First-principles data

Compound	Space group	Theory	Result
As2FeV	Pmc21	r2SCAN	resistivity times mean free path along worst axis 168 ×10⁻¹⁶ Ω m²
CaIrAlSi2	I-4m2	r2SCAN	mean Bader basin volume (Ca) 12.7 Å³; mean Bader basin volume (Ir) 25.5 Å³; mean Bader basin volume (Al) 5.9 Å³; mean Bader basin volume (Si) 20.1 Å³
Bi4Ca3Sr2	P21/c	HSE06	theoretical least direct gap 0.34 eV; theoretical band gap with spin-orbit coupling 0.16 eV; theoretical least direct gap with spin-orbit coupling 0.24 eV
Fe3Ga2Ni3	Pmmm	r2SCAN	field gradient Vzz (Ga) -1.38 ×10²¹ V/m²; field gradient's asymmetry (Ga) 0.76; quadrupole coupling size (Ga) 5.70 MHz; highest NQR line (Ga) 3.11 MHz
ClHSZr	R3m	r2SCAN+rVV10	electron mass (in the ab plane) 1.9 m_e; electron mass (along c) 0.96 m_e
AuS2SeSn4	P2/m	r2SCAN	elastic constant (C46) 15.3 GPa
C8H14CdCl2N6O2	P-1	r2SCAN+rVV10	field gradient Vzz (Cd) -6.31 ×10²¹ V/m²; field gradient's asymmetry (Cd) 0.38
MoS4Ta2Te2	P3m1	r2SCAN+rVV10	magnetisation 0.076 T; spin polarisation at Fermi level -41 %
Ca5Sr6	Immm	r2SCAN	magnetic moment 0.00 μB per atom
bismuth oxysulfide	C2/c	r2SCAN	mean Bader charge (Bi) 1.76 e; mean Bader charge (O) -1.25 e; mean Bader charge (S) -1.02 e
CF5La3	C2/c	r2SCAN+SOC	valence spin splitting 0.00 meV; valence spin splitting coefficient α 0.00 eV Å; conduction spin splitting 0.00 meV; conduction spin splitting coefficient α 0.00 eV Å
Ac2BaO5Zn	I4/mcm	HSE06	theoretical band gap 4.94 eV
AlMoSc	Imma	r2SCAN	elastic constant (C11) 257 GPa; elastic constant (C12) 65.0 GPa; elastic constant (C13) 99.6 GPa; elastic constant (C22) 209 GPa; elastic constant (C23) 93.8 GPa; elastic constant (C33) 204 GPa
Br6KNpSn	P-31c	r2SCAN+U	magnetic moment 0.44 μB per atom
AlFeLiMo	F-43m	r2SCAN	volume 12.3 Å³ per atom
CaGe2In2	P-3m1	r2SCAN	volume 25.1 Å³ per atom
At3BrRb4	Cmmm	r2SCAN shifted to the HSE06 gap+SOC	refractive index at 589 nm (along a) 1.81; refractive index at 589 nm (along b) 1.80; refractive index at 589 nm (along c) 1.80
Al13Mg7	P-3m1	r2SCAN	absorption of a small sphere in water (400 to 700 nm) 5.0 μm²/μm³; absorption of a small sphere in water (700 to 1350 nm) 1.4 μm²/μm³
CaCu4Si2	Cmmm	r2SCAN	states at the Fermi level per eV per atom of its element (Ca 3d) 0.34; states at the Fermi level per eV per atom of its element (Cu 3d) 0.10; states at the Fermi level per eV per atom of its element (Si 3p) 0.38
Y3ScTe6	R-3	HSE06	theoretical band gap 2.09 eV
C7H4N4S	P21/c	r2SCAN+rVV10 shifted to the HSE06 gap	refractive index at long wavelengths 1.92; electronic permittivity 3.70; refractive index at 589 nm 2.01; birefringence at long wavelengths 0.584; birefringence at 589 nm 0.686; Abbe number 13
Mg4PdGa	C2/c	r2SCAN	plasma frequency 4.90 eV; rms Fermi velocity 7.35 ×10⁵ m/s; resistivity times mean free path 16.1 ×10⁻¹⁶ Ω m²; lowest plasma frequency 4.22 eV; highest plasma frequency 5.27 eV; resistivity times mean free path along best axis 14.4 ×10⁻¹⁶ Ω m²
CrMoO6W	P-31c	HSE06	sizes of the largest moments within atomic spheres (Cr) 2.48 μB; sizes of the largest moments within atomic spheres (Mo) 1.76 μB
Ag4Co2F9	C2/c	r2SCAN+U	electrons per atom (filled shells, Ag 4d) 9.9; band centre from the Fermi level (filled shells, Ag 4d) -1.24 eV; electrons per atom (filled shells, Co 3d) 7.0; band centre from the Fermi level (filled shells, Co 3d) -3.37 eV; electrons per atom (filled shells, F 2p) 5.7; band centre from the Fermi level (filled shells, F 2p) -4.14 eV
C23H12OS2	C2	r2SCAN+rVV10	hole mass (along b) 7.7 m_e; hole mass (along c) 10 m_e
ilmenite-type MnO3V	P-1	r2SCAN+U	mean spins with what they induce (Mn) 5 μB; mean spins with what they induce (V) 1 μB
La2Cu2SnGe	P-6m2	r2SCAN	mean Bader basin volume (La) 23.2 Å³; mean Bader basin volume (Cu) 18.8 Å³; mean Bader basin volume (Sn) 30.6 Å³; mean Bader basin volume (Ge) 27.3 Å³
CuPtTi2	P4/mmm	r2SCAN	elastic constant (C11) 202 GPa; elastic constant (C12) 124 GPa; elastic constant (C13) 153 GPa; elastic constant (C33) 243 GPa; elastic constant (C44) 98.2 GPa; elastic constant (C66) 59.5 GPa
PtTe	Cmcm	r2SCAN	mean Bader charge (Pt) -0.41 e; mean Bader charge (Te) 0.41 e
Ni14PtRh	Amm2	r2SCAN	resistivity times mean free path along worst axis 10.3 ×10⁻¹⁶ Ω m²; spin polarisation of current 41 %
BNa3O7PV	P21/m	r2SCAN+U	hole mass (along b) 3.6 m_e
Bi4N3PSr12	Im-3m	r2SCAN+rVV10	hydrostatic bulk modulus 44.5 GPa